According to LDA, Ag2RhCl6 (space group R-3, rhombohedral) has a density of states N(E) averaged over approximately E_F ± 0.2 eV of 1.116 states/eV per atom.

At the PBEsol level, RuP (space group C2/m) shows a calculated band-gap energy of 0.0 eV.

At the r2SCAN level, MgYPt2 (space group P4/mmm, tetragonal) (remark: doubtful: it relaxed to a cell whose proportions differ from the given one's by over 8%) shows a density of states N(E) averaged over approximately E_F ± 0.2 eV of 0.336 states/eV per atom, a Fermi-surface average of v_F of 8.108 10⁵ m/s, a Voigt–Reuss–Hill shear modulus of 36.20 GPa, an E_Hill of 98.98 GPa, an elastic modulus C11 of 147.5 GPa and an elastic modulus C12 of 104.0 GPa.

At the HSE06 level, the (100) Ag2AsSe3 surface (space group Imm2, orthorhombic) (9.1 Å slab) shows an electron affinity χ of 4.5 eV.

According to r²SCAN+D3(BJ)-ATM+SOC, a W substitutional on Zr in Zr2GaSb3 (space group P-4m2, tetragonal) (substitution level 1/8) has an energy of substitution of 3.0 eV.

At the PBEsol level, the (11-20) surface of MgCd2HgTe4 (space group P3m1) (9.2 Å film) shows an electron affinity χ of 3.9 eV.

At the HISS level, WIr (space group Cmmm, orthorhombic) shows a calculated band-gap energy of 0.0 eV.

According to BEEF-vdW, the (100) surface of Fe3Co2Pt4 (space group C2/m) (7.9 Å film) (remark: doubtful: it includes the strain energy of another functional's geometry) has a surface energy per unit area of 2.1 J/m2.